Calculations on Ti incorporated on the Si sublattice (TiSi) in sinoite (Si2N2O) (charge -1, spin 1/2, about C1 symmetry, nucleus: Si with 1 O at 1.64 Å and 3 N at 1.67 to 1.74 Å, 3.09 Å from the atom with the most spin) with PBEsol on HSE06 geometries (remark: the isotropic part lacks core polarization) yield an isotropic ²⁹Si hyperfine coupling a of -45.7 MHz and an axial ²⁹Si hyperfine coupling b (A∥ = a + 2b) of -1.87 MHz.
With HSE06 on r2SCAN geometries, we obtain for an O atom (neighbours Ga at 1.88 Å (which has 4 O), Ga at 1.90 Å (4 O), Ga at 2.01 Å (4 O); 2.87 Å from the defect) at an O vacancy (charge +1; the missing O was bonded to 3 Ga; nearest metals Ga at 1.7 Å, Ga at 1.9 Å, Ga at 2.2 Å, Ga at 3.4 Å and Ga at 3.5 Å) in a-InGaO (In:Ga = 1:5) (remark: a learned potential made the glass; this form is never the stable one in HSE06) a net s spin on the atom (in its PAW sphere) of 0.011 electrons and a net p spin on the atom (in its PAW sphere) of 0.073 electrons.
With r2SCAN+rVV10, we obtain for pseudomorphic Os on Nb(110) (3 monolayers) a work function of 5.05 eV, a shortest distance from the first layer to substrate Nb of 2.68 Å, a Bader charge per atom of the first layer of -0.51 e, a magnitude of the top layer's Hirshfeld spin moment per atom of 0.47 μB and a top layer's d-band centre relative to the Fermi level of -1.51 eV.
With r2SCAN-D4//ωB97X-D3(BJ), we obtain for the gas-phase oxidative-addition pathway from RhCl(CO) + N2H4 to Rh(NH2)2Cl(CO) (remark: the same calculation in ωB97M-V missed its lab check on activation energies; part of the path wasn't followed, so the barrier may be higher; a far lower saddle may exist) a transition-state enthalpy at 298 K (relative to the separated reactants, triplet path) of 1.1 kJ/mol.
Calculations on the gas-phase dissociative ionization e⁻ + AsH2(OMe) → AsH(OMe) + H⁺ + 2 e⁻ with CCSD(T)//ωB97X-D3(BJ) (remark: not checked against measurements) yield a thermochemical threshold energy at 0 K of 16.58 eV.
Calculations on a C atom (in C2H7NSi; bonded to 3 H and N; one of 2 alike) of the adsorbed product of the step N-H* + N-SiH(NMe2)2* → (N)2SiH(NMe2)* + HNMe2 (earlier: SiH(NMe2)3 binds at N-H and loses NMe2 as HNMe2) on β-Si3N4(0001) termination carrying 6.0 NH2 + 6.0 NH per nm² (adsorbed at an areal density of 0.67/nm²) with r2SCAN on r2SCAN+rVV10 geometries (remark: the product may have lower forms) yield a Bader charge of C (ground state) of 0.38 e, a Bader charge of C (with the core hole, counting its charge) of -0.74 e and an adsorbate's gain of Bader electrons with the core hole (which overstates the charge transfer) of 0.13.
With ωB97M-V//ωB97X-D3(BJ), we obtain for gaseous Hf(NH2)3(NMe2) (name: triamido(dimethylamido)hafnium) (remark: not checked against measurements) a vertical ionization energy of 8.01 eV and an adiabatic ionization energy of 7.21 eV.
With optB88-vdW//rev-vdW-DF2, we obtain for BH(ads) on O-precovered Mo(110) with an O areal density of 8.0 × 10^14 cm⁻² (lateral cell area: 1.12 nm²) (remark: the same calculation in rev-vdW-DF2 missed its lab check on clean surfaces) a formation energy (against BH3(g) and H2(g)) of -1.06 eV and a change in adsorption energy from the clean surface (positive if weaker) of 0.46 eV.
Calculations on the reaction Si2H6(g) → Si2H5* + H* (dissociative adsorption; Si2H5 goes to the Ge atom and H to the Si atom) at the two atoms of one dimer (bare Si and bare Ge) on clean Si0.75Ge0.25(001)-(2×1) strained to Si (−1.0%) (lateral cell area of 2.36 nm²) with transition-state theory on r2SCAN+rVV10 (remark: this method missed its lab check on barriers; one random arrangement of the alloy) yield a log10 of the rate of crossing the barrier in s⁻¹ (from the gas at 1 Torr, per free site, 400 °C) of 3.4, a log10 of the rate of crossing the barrier in s⁻¹ (from the gas at 1 Torr, per free site, 600 °C) of 2.9, a log10 of the rate of crossing the barrier in s⁻¹ (from the gas at 1 Torr, per free site, 800 °C) of 2.6, a log10 of the rate of crossing the barrier in s⁻¹ (from the gas at 1 Torr, per free site, 1000 °C) of 2.5, a log10 of the rate constant of crossing the barrier in s⁻¹ (from the adsorbed state, 400 °C) of 9.7 and a log10 of the rate constant of crossing the barrier in s⁻¹ (from the adsorbed state, 600 °C) of 10.1.
Calculations on the reaction [CHO2]* + Ru(tmm)(CO)3 → [CHO2]Ru(tmm)(CO)2* + CO (Ru(tmm)(CO)3 = tricarbonyl(trimethylenemethane)ruthenium) at a full inhibitor layer of HCOOH (bound by HCOOH + OH* → CHO2* + H2O; 4.1 per nm²), less one molecule per cell, on amorphous SiO2 with 4.1 OH per nm² (1.45 nm² cell) with rev-vdW-DF2//r2SCAN+rVV10 (remark: not checked against measurements; one patch of a glass that a learned potential made; the slab has a lower form) yield a reaction energy (from the separated reactants to the adsorbed products) of 0.81 eV and a reaction energy (from the separated reactants to the separated products) of 0.95 eV.
With HSE06 on r2SCAN geometries, we obtain for an In atom (bonded to 6 O; 2.66 Å from the defect) at an O vacancy (charge 0; the missing O was bonded to 3 In and 1 Zn; nearest metals Zn at 1.5 Å, In at 2.0 Å, In at 2.4 Å, In at 2.7 Å and In at 3.4 Å) in a-In–Ga–Zn–O with cation ratio In:Ga:Zn = 3:1:2 (remark: such values missed their lab check, which had only other elements; a learned potential made the glass; includes a lasting rearrangement of the glass) a quadrupole coupling C_Q of ¹¹⁵In of 111 MHz.
With r2SCAN-D4//ωB97X-D3(BJ), we obtain for the gas-phase ion-pair formation e⁻ + PMe2(NHtBu) → PMe(NHtBu)⁺ + CH3⁻ + e⁻ (remark: not checked against measurements) a thermochemical threshold energy at 0 K of 9.01 eV.
Calculations on an O atom (neighbours Ga at 1.83 Å (which has 4 O), Ga at 1.90 Å (5 O), Ga at 1.99 Å (5 O)) in amorphous form of Ga2O3 (non-defective cell, melt-quench realization 2, spectrum broadened by 1 eV, photon energies calibrated using the experimental ZnO peak) with r2SCAN with a full core hole (remark: not checked against measurements; a learned potential made the glass) yield a peak cross-section of the O K-edge absorption (1st of 2 peaks) of 1.03 Mb and a peak cross-section of the O K-edge absorption (2nd of 2 peaks) of 1.30 Mb.
Calculations on CH3C(O)NC_ads on copper (111) with RPBE//rev-vdW-DF2 (remark: the same calculation in rev-vdW-DF2 missed its lab check) yield a formation energy (against CH4(g), NH3(g), H2O(g) and H2(g)) of 6.09 eV.
With ωB97M-V//r2SCAN+rVV10, we obtain for acetylacetone (enol) adsorbed on amorphous HfO2 with 6.7 F per nm² (molecular adsorption, coverage 0.84 nm⁻²) (remark: not checked against measurements; one small patch, and a learned potential made the glass; the surface is metastable, as it has a lower form) an adsorption energy (negative if bound) of -1.81 eV.
Calculations on the reaction NH3(g) → NH2* + H* (dissociative adsorption; NH2 goes to the Si adatom and H to the Si rest atom) at an adatom and the nearest rest atom (bare Si and bare Si) on clean Si(111)-2×2 with adatoms (lateral cell size 1.54 nm²) with HSE06-D3(BJ)//r2SCAN+rVV10 (remark: r2SCAN+rVV10 missed its lab check on barriers; a spin crossing wasn't calculated; its electronic state is in doubt; the surface has already gained unpaired spins) yield an activation barrier (from the adsorbed state) of 0.69 eV.
With r2SCAN+rVV10, we obtain for Ti ad-cluster of 5 atoms on Ta(110) (unreacted with the surface) (remark: this method missed its lab check) an energy of the heaped or upright form less the flat-lying form of 1.60 eV.
Calculations on a pair of neutral Mn and Au atoms in vacuum (collision treated classically, repulsive wall only, lowest state found, as a function of relative translational energy) with scalar-relativistic MP2 (remark: not checked against measurements) yield a momentum-transfer cross section (at 100 eV) of 4.41 Å².
With optB88-vdW on rev-vdW-DF2 geometries, we obtain for an ordered monolayer of the carboxylic acid C12H24O2 (R-COOH → RCOO* + H*, R = undecyl, H* on a surface anion) on bare (111)-oriented Cu2O surface (surface density 4.84 molecules per nm², 3 in each cell) (remark: not checked against measurements; a non-stoichiometric surface may be more stable; not every molecule is bonded to the surface; protons moved, so the layer isn't quite the equation's product; includes a rearrangement of the surface) a reaction energy per molecule (from the uncoated surface and the gas, negative if favourable) of -2.60 eV.
With PBE0-D3(BJ), we obtain for the gas-phase reaction Mg(tBu)2 → Mg(tBu) + tBu (remark: not checked against measurements) a bond dissociation enthalpy at 298 K of 165.5 kJ/mol and a reaction entropy at 298 K and 1 bar of 184 J/(mol K).
Calculations on Cu migration by the interstitial mechanism in rhombohedral LaAlO3 (R-3c) (path: the lowest for long-range travel, charge +2) with r2SCAN meta-GGA (remark: rough, as the host's stress is far from linear; the supercell may bias an open shell's anisotropy; depends on the cell's size; not checked against measurements) yield a slope of the migration barrier with tensile biaxial strain in the (001) plane of -252 meV/%, a slope of the migration barrier with tensile strain under uniaxial stress along [100] (minimum over orientations) of -353 meV/% and a slope of the migration barrier with tensile strain under uniaxial stress along [100] (maximum over orientations) of 92 meV/%.
Calculations on gaseous AcOMe (name: methyl acetate) with r2SCAN-D4//ωB97X-D3(BJ) yield an adiabatic ionization energy of 9.84 eV.
Calculations on the aqueous reaction HF + Ge(OH)(GeH3)(SiH3)2 → GeH4 + GeF(OH)(SiH3)2 (undissociated molecules at 1 mol/L in pure water, no explicit solvent) with ωB97M-V/C-PCM//B3LYP-D4 (remark: checked against only a few measurements) yield a Gibbs energy of reaction at 25 °C of -41.6 kJ/mol.
Calculations on an isolated pair of neutral Fe and Ir atoms (lowest electronic state found, relative to the separate atoms) with scalar-relativistic ωB97M-V (remark: not checked against measurements; lacks spin-orbit coupling, which matters here) yield an interaction energy (1 Å apart) of 138.5 eV, an interaction energy (1.1 Å apart) of 81.84 eV, an interaction energy (1.2 Å apart) of 47.99 eV, an interaction energy (1.3 Å apart) of 27.93 eV, an interaction energy (1.4 Å apart) of 16.18 eV and an interaction energy (1.5 Å apart) of 9.421 eV.
Calculations on the gas-phase reaction Y(OMe)3 + H2O → Y(OH)(OMe)2 + MeOH with CCSD(T)//PBE0-D3(BJ) (remark: not checked against measurements; the saddle lies below the separated products; the reactants first form a complex; the barrier from the reactants' complex may be much higher) yield an activation enthalpy at 298 K (one step, from separated reactants) of -77.4 kJ/mol.
Calculations on an N atom (in C6H18N3Si; bonded to 2 C and Si; one of 2 alike) of reacted SiH(NMe2)3 (split into C6H18N3Si (on O and Zn) and H (on Ga)) on bare amorphous InGaZnO4 (coverage 0.86 per nm²) with PBEsol ΔSCF on r2SCAN+rVV10 geometries (remark: its lab check passed, but had no case like this; one small patch, and a learned potential made the glass; other products may be lower) yield a core-level N 1s binding energy (from the vacuum level of the adsorbate-free surface, calibrated to one measured line) of 404.44 eV.
With DD-r2SCAN, we obtain for a defect pair of an O-site vacancy and Mg incorporated on the Al sublattice (VO–MgAl) in α-Al2O3 (R-3c, no. 167) (lowest formation energy configuration for each q) (remark: the supercell may bias an open shell's anisotropy; not checked against measurements) a slope of the formation energy with tensile biaxial strain in the (001) plane (charge 0) of -99 meV/%, a slope of the formation energy with tensile strain under uniaxial stress along [100] (charge 0, minimum over orientations) of -56 meV/% and a slope of the formation energy with tensile strain under uniaxial stress along [100] (charge 0, maximum over orientations) of -11 meV/%.
Calculations on the gas-phase dissociative ionization e⁻ + GaMe(SiMe3) → GaMe⁺ + SiMe3 + 2 e⁻ with ωB97M-V//ωB97X-D3(BJ) (remark: not checked against measurements) yield a thermochemical threshold energy at 0 K of 9.04 eV.
Calculations on gaseous SiEtCl3⁺ (doublet, cation of: trichloro(ethyl)silane) with ωB97X-D3(BJ) yield a zero-point energy of 1.886 eV.
Calculations on a surface Ni atom (bonded to 5 Si, and to Mo of the adsorbate; level with the adsorbate-free surface's top heavy atom) beside reacted Mo(CO)6 (split into C5MoO5 (on Ni and Si) and CO (on Ni)) on pristine NiSi(010) in the Pnma setting with b as the smallest lattice parameter (adsorbed at an areal density of 0.89/nm²) with PBEsol ΔSCF on r2SCAN+rVV10 geometries (remark: its lab check passed, but had no case like this; the thin slab distorts; the surface is metastable, as it has a lower form; other products may be lower) yield a core-level Ni 2p3/2 binding-energy shift (relative to the substrate's own line) of -0.90 eV.
Calculations on the decomposition of surface-bound HCOOH to surface-bound COOH and hydrogen adatom on Ir(211) with harmonic transition-state theory on RPBE//rev-vdW-DF2 (remark: the saddle is mainly another motion than the bond's breaking) yield a log10 of the forward rate constant in s⁻¹ (200 °C) of 10.6, a log10 of the forward rate constant in s⁻¹ (300 °C) of 10.9, a log10 of the forward rate constant in s⁻¹ (400 °C) of 11.1, a log10 of the backward rate constant in s⁻¹ (300 °C, per site at unit coverages) of 1.9 and a log10 of the reaction probability per collision from the gas (300 °C) of -1.8.
Calculations on a short-circuited V(110)/wurtzite AlN(0001)/V(110) capacitor (8 cation layers thick, bcc V strained to match the film, abrupt interfaces, single domain) with LDA on r2SCAN+rVV10 geometries (remark: the same calculation in HSE06 missed its lab check) yield an electron barrier (interface that the polarization points away from) of 1.55 eV, an electron barrier (interface that the polarization points toward) of 2.49 eV, a hole barrier (interface that the polarization points away from) of 2.80 eV and a hole barrier (interface that the polarization points toward) of 1.86 eV.